Formula & Space group & Case & Method & Remark & Result \\
\hline
La$_2$YC$_3$O$_9$F$_3$ & Amm2 & - & PBEsol & doubtful & CBM effective mass 9.22 mₑ \\
In$_2$BNP$_2$ & Cm & - & r2SCAN & without LO-TO splitting & top zone-centre optical mode 923 cm^-1 \\
HgSiF6 & R-3 & - & PBEsol & - & atomic volume 13 Å³ per atom \\
Y$_2$PtNi & P4/mmm & - & PBEsol & - & ab-plane ρ × λ 8.794 10⁻¹⁶ Ω m²; ρλ figure of merit for c-axis transport 9.348 10⁻¹⁶ Ω m²; ν$_H$ 0.332; polycrystalline longitudinal elastic wave velocity v$_l$ 4.184 km/s; speed of sound (shear waves, polycrystal) 2.099 km/s; θ$_D$^el 259.9 K \\
TaPt$_8$ & I4/mmm & -1.6% axial strain in the [100] direction & PBEsol & without LO-TO splitting & top zone-centre optical mode 186 cm^-1 \\
VFe$_3$ & Pm-3m & -0.5% axial strain in the [111] direction & r2SCAN & doubtful & atomic volume 12 Å³ per atom \\
Au$_3$PSe$_4$ & Pmn2$_1$ & - & vdW-DF3-opt1 & doubtful: the gap is so narrow that the bands may be inverted & hole conductivity effective mass (directional harmonic mean) 0.598 mₑ \\
VInSbF$_6$ & P3 & ε$_{biax}$ = +2% in the (0001) plane, all other strains zero & rVV10 & - & lowest optical-branch frequency at the BZ center (negative for an imaginary mode) 74.87 cm^-1 \\
W$_2$Mo$_2$S$_7$Se & P3m1 & - & SCAN0 & - & calculated direct band gap 2.643 eV \\
Na$_2$LiIrBr$_6$ & P-3m1 & - & rev-vdW-DF2 & - & calculated direct band gap 1.567 eV \\
ordered Hf$_{0.75}$Ti$_{0.25}$C & Cmmm & - & PBEsol & - & DOS within ~0.2 eV of E$_F$ 0.147 states/eV per atom; Hill-averaged shear modulus G$_H$ 187.9 GPa; Young's modulus (Voigt–Reuss–Hill average) 450.7 GPa; ν$_H$ 0.199; polycrystalline longitudinal elastic wave velocity v$_l$ 6.676 km/s; speed of sound (shear waves, polycrystal) 4.092 km/s \\
Sr$_2$GeO$_4$ & P2$_1$/c & - & PET-MAD-S 1.6+D3(BJ) (machine-learned potential) & - & atomic volume 15 Å³ per atom \\
Mo6N & P-31m & - & optB88-vdW & - & ΔE$_f$ 0.0 eV per atom \\
MnGa2Se4 & I-4 & - & mBJ & - & magnetization M 0.7 Bohr magnetons per atom \\
CaClI & C2/m & under an applied pressure of 2 GPa & r2SCAN+D3(BJ) & without LO-TO splitting & top zone-centre optical mode 259 cm^-1 \\
Ga$_6$Sb$_3$Se$_2$S & C2/m & - & SG4 & - & DOS within ~0.4 eV of E$_F$ 0.374 states/eV per atom \\